We ran harmonic transition-state theory on RPBE//rev-vdW-DF2 on SiCl₃OC(CH₃)(CHC(CH₃)(O))(ads) → SiCl₂OC(CH₃)(CHC(CH₃)(O))(ads) + Cl(ads) on NiSi(111) (Ni/Si-terminated) (remark: the surface itself rearranges; the saddle is mainly another motion than the bond's breaking) and found that its 300 °C reverse rate constant per site at unit coverages, log10(k/s⁻¹) is -5.9. We ran DFT-r2SCAN on Al segregated at the Σ7 (213̄0)[0001] symmetric tilt grain boundary in hcp Ru (substituting on the most compressed Ru site, one solute atom per 0.61 nm²) (remark: this method missed its lab check) and found that its dopant or impurity segregation energy, bulk Ru substitutional site as zero (negative if trapped) is -0.70 eV. When a C atom (bonded to 3 H and N; one of 2 alike) of intact adsorbed SiH3(NMe2) on clean RuAl(110) (coverage 1.00 per nm²) is calculated with RPBE ΔSCF on r2SCAN+rVV10 geometries (remark: its lab check passed, but had no case like this; at best metastable, as a reacted form is lower), the Fermi-referenced C 1s XPS binding energy calibrated to a single measured peak is 285.78 eV. When H trapped at a vacancy in W in Im-3m (H next to 5 W) is calculated with PBEsol on rescaled r2SCAN geometries, the ZPE-uncorrected E_bind(H_i–vacancy) with attraction taken as positive is 1.25 eV. When the O atom (of those within 4 Å) whose 1s level changes most at an O vacancy (charge 0) in indium gallium oxide (amorphous, 1 In per 1 Ga) is calculated with LAK with a full core hole on r2SCAN geometries (remark: such values missed their lab check; a learned potential made the glass; some sites may ionize in a larger cell; some sites aren't minima in HSE06; some sites include a lasting rearrangement of the glass), the defect-induced shift of the O K-edge XANES centroid for the same atom (mean of 16 sites) is -0.02 eV, the O K-edge XAS center-of-mass shift relative to the same atom with no defect (bottom of the range over 16 sites) is -0.37 eV, the change in centroid energy of an atom's O K-edge absorption on introducing the defect, highest of 16 sites is 0.34 eV and the standard deviation (1σ) of the O K-edge absorption centroid shift over 16 sites is 0.19 eV. We ran ωB97M-V//ωB97X-D3(BJ) on SiCl(CH₃)₃ + SiH₄ → CH₃Si(CH₃)₂SiH₃ + HCl (silylation, gas phase) (remark: not checked against measurements) and found that its ΔH_rxn at 298 K is 124.9 kJ/mol, its reaction Gibbs energy ΔrG at 100 °C and 1 bar is 121.0 kJ/mol, its reaction Gibbs energy ΔrG at 200 °C and 1 bar is 120.0 kJ/mol, its reaction Gibbs energy ΔrG at 300 °C and 1 bar is 118.9 kJ/mol and its reaction Gibbs energy ΔrG at 400 °C and 1 bar is 117.8 kJ/mol. When the gas-phase dissociative electron attachment e⁻ + InMe2F → InMe2 + F⁻ is calculated with CCSD(T)//ωB97X-D3(BJ) (remark: not checked against measurements), the 0 K thermochemical threshold energy is 1.91 eV. When an O atom (bonded to 1 Al at 1.74 Å and 2 Hf at 1.99 to 2.76 Å; 3.2 Å from the defect's centre; 1.3 Å into the amorphous Al2O3 from the interface) at an O vacancy (charge -2; 0.5 Å into the amorphous Al2O3 from the interface) in a stack of all-amorphous HfO₂-on-Al₂O₃ stack is calculated with PBEsol ΔSCF on HSE06 geometries (remark: atoms' shifts narrowly missed their lab check; one small model of the interface; the band offset between the layers probably has the wrong sign), the ΔBE(O 1s) vs. the interior mean of defect-free amorphous HfO₂ is -0.29 eV, the initial-state part of ΔEB(O 1s) w.r.t. the mean EB of interior sites in amorphous HfO₂ with the defect absent is -0.52 eV and the O 1s binding energy shift arising from final-state effects, relative to the average line inside the amorphous HfO₂ in the absence of the defect is 0.23 eV. We ran rev-vdW-DF2//r2SCAN+rVV10 on the removal of one surface atom as H2O(g) on OH-terminated a-SiO₂ with 1.4 HCl/nm² adsorbed (rearranged structure) (1.45 nm² cell) (remark: not checked against measurements; a rebuilt layer, which a real surface needn't reach; an upper bound; one patch of a glass that a learned potential made) and found that its removal energy of the most easily removed site found, with surface species providing any ligands is 0.86 eV. When an O atom (bonded to 3 Ga at 1.83 to 2.29 Å) in amorphous InGaZnO4 (cooled at 3 K/ps) (defect-free, quenched sample 1) is calculated with DFT-r2SCAN (remark: such values missed their lab check; a learned potential made the glass; the sign means little, as η is near 1), the ¹⁷O NMR quadrupolar coupling parameter C_Q is 4.54 MHz and the quadrupole asymmetry parameter η is 0.96. When RP-phase Sr₄Ti₃O₁₀ ((001) film at -2% biaxial strain, space group Cmce, the ideal Ruddlesden-Popper cell's axes a ≤ b) is calculated with DFT (LDA) (remark: the same calculation in r2SCAN+rVV10 missed its lab check; r2SCAN+rVV10 missed a lab check of how strain shifts anatase's soft mode), the polar soft-mode frequency ωSM along a is 158 1/cm, the soft-mode wavenumber along b is 158 1/cm, the soft TO mode frequency for E ∥ c is 207 1/cm, the a-axis soft-mode contribution normalized to the a-axis ionic dielectric constant is 0.22, the fractional soft-mode contribution to ε_ion along b is 0.22 and the soft-mode fraction of the ionic dielectric constant along c is 0.30. When a Ga atom (bonded to 4 O at 1.79 to 1.88 Å) in amorphous Ga-Zn oxide (Ga:Zn = 5:1) (defect-free, quenched sample 1) is calculated with DFT-r2SCAN (remark: such values missed their lab check; a learned potential made the glass; the sign means little, as η is near 1), the ⁷¹Ga C_Q is -15.7 MHz and the quadrupole asymmetry parameter η is 0.95. We ran transition-state theory on ωB97M-V//r2SCAN+rVV10 on the reaction [C5HF6O2]* + Mo(CO)6 → [C5HF6O2]Mo(CO)5* + CO at a full inhibitor layer of hexafluoroacetylacetone (enol) (bound by Hhfac + NH2* → C5HO2F6* + NH3; 1.7 per nm²), less one molecule per cell, on a-Si₃N₄ surface bearing 4.3 NH₂ groups and 4.3 NH groups per nm² (1.16 nm² cell, gas at 10 Pa) (remark: not checked against measurements; its edge-sharing tetrahedra may be unusually reactive; one patch of a glass that a learned potential made; the slab has a lower form; with estimated vibrations) and found that its Arrhenius activation energy at 250 °C, relative to the adsorbed state is 1.45 eV, its log10(k/s⁻¹) from the adsorbed state at 250 °C is -1.0, its log10 of the reverse rate constant in s⁻¹ at 250 °C is 8.3 and its log10 of the reactive sticking probability at 250 °C is -10.9. We ran DFT-HSE06 on oxygen interstitial near the heterointerface of an amorphous HfO₂ film on amorphous InGaZn₄O₇ (1.9 Å into the amorphous HfO2 from interface 1, bonded to 2 Hf + 1 O at charge +2, bonded to 4 Hf at charge -2, Fermi level at the VBM of amorphous InGaZn4O7, against O2 molecules) (remark: one site in one model; not checked against measurements) and found that its formation energy for a defect charge of +1 is -0.32 eV, its formation energy for a defect charge of 0 is 0.82 eV, its formation energy for a defect charge of -1 is 2.94 eV and its formation energy for a defect charge of -2 is 4.34 eV. We ran transition-state theory on r2SCAN+rVV10 (no better than guessing on published processes) on the initial uptake of tetrakis(dimethylamido)hafnium with no inhibitor on bare W(110) versus amorphous Si2N2O with 1.7 NH2, 3.4 OH and 3.4 NH per nm² (precursor at 10 Pa) (remark: this method missed its lab check on sticking probabilities; first steps on ideal surfaces, not a film's selectivity; one patch of a glass that a learned potential made; the slab has a lower form; this approach missed its lab check on selectivity; uptake on W(110) may be too high) and found that its log10 of the uptake rate ratio of W(110) to Si₂N₂O at 150 °C is 0.0 and its log10 of the uptake rate ratio of W(110) to Si₂N₂O at 250 °C is 1.1. We ran HSE06-D3(BJ)//r2SCAN+rVV10 on the reaction SnCl2* + F* + HCl(g) → SnCl3* + HF(g) at a top Sn atom (originally bonded to 5 O and 1 F) on fluorinated (110) surface of rutile SnO₂ bearing 9.3 F atoms per nm² (1.29 nm² cell) (remark: not checked against measurements; a state may be metastable; sensitive to the slab's thickness) and found that its energy of reaction for ligand uptake is -0.25 eV. When the reaction Al(N(CH3)2)2* + TiCpCl3* → Al(N(CH3)2)2Cl* + TiCpCl2* on Al-terminated Al3Ti(110) is calculated with rev-vdW-DF2 (remark: this method puts whole depositions too far uphill), the reaction energy for separately adsorbed reactants and products is -1.19 eV. We ran r2SCAN-D4//ωB97X-D3(BJ) on electron-induced heterolytic cleavage of gas-phase ZnI into the Zn cation and the I anion (remark: not checked against measurements) and found that its 0 K thermochemical threshold energy is 7.72 eV. We ran transition-state theory on ωB97M-V//r2SCAN+rVV10 on MoO2Cl2 adsorbed on a full inhibitor layer of butylamine (bound by BuNH2 + OH* → C4H10N* + H2O; 3.6 per nm²) on a-Al₂O₃ (7.2 OH/nm²) (1.11 nm² cell) (remark: not checked against measurements; one patch of a glass that a learned potential made; the slab has a lower form; with estimated vibrations) and found that its Arrhenius E_des for intact molecular desorption at 400 °C is 1.02 eV, its log10 of the molecular desorption rate constant in s⁻¹ at 250 °C is 7.9, its log10 of the molecular desorption rate constant in s⁻¹ at 400 °C is 10.1 and its log10 of the molecular desorption rate constant in s⁻¹ at 550 °C is 11.5. When As on Al's site in ScAl7N8 in Cm (an ordered alloy, on the 2a site with 4 N neighbours at a mean 1.91 Å) is calculated with G0W0@r2SCAN + r2SCAN relaxation energies (remark: the host's gap may be too narrow; not converged with the cell's size; not checked against measurements), the ε(2+/0) − Ev is 3.22 eV and the ε(0/2−) − Ev is 4.57 eV. We ran rev-vdW-DF2 on H₂Se on the 0.25 ML fcc-O (2×2) precovered Ir(111) surface (coverage 0.98 per nm², intact) (remark: not checked against measurements) and found that its adsorption energy (negative if bound) is -1.38 eV. We ran PBE0-D3(BJ)/SMD//B3LYP-D4 with 12 explicit outer waters on the reaction [Ge(OH)₆]²⁻ + C₆H₆O₂ ⇌ [Ge(C₆H₄O₂)(OH)₄]²⁻ + 2 H₂O in aqueous solution (ligand, in any protonation state: catecholate) (remark: not checked against measurements, and ωB97M-V/SMD's mean absolute error on binding constants is 1.8 log units) and found that its common logarithm of the reaction equilibrium constant at 25 °C is 11.3. When the reaction Zn* + 2 F* + Al(CH3)3(g) → ZnF(CH3)(g) + AlF(CH3)2(g) at the added Zn atom (originally bonded to 5 F) on (110) surface of ZnF₂ with one extra ZnF₂ unit (1.65 nm² cell) is calculated with ωB97M-V//r2SCAN+rVV10 (remark: r2SCAN+rVV10 missed its lab check on which materials etch), the overall reaction energy, normalised to the number of atoms removed is 0.88 eV. When the gas-phase reaction PCl2(hmds) → PCl2 + hmds (hmds: bis(trimethylsilyl)amido) is calculated with CCSD(T)//PBE0-D3(BJ) (remark: not checked against measurements), the bond dissociation enthalpy at 298 K is 360.3 kJ/mol.